compound  symmetry  case  method  DOS near EF (about ±0.4 eV) [states/eV per atom]
Rh5PtAl6  Cmmm  neutral Al vacancy (next to 6 Al, 1 Pt and 7 Rh), 36-atom cell  DFT-PBEsol  0.278
tetragonal Ti4ZnGa11  P4mm  Hf_Ti (site 2 of 4), 12.5% Hf  DFT-r2SCAN  0.277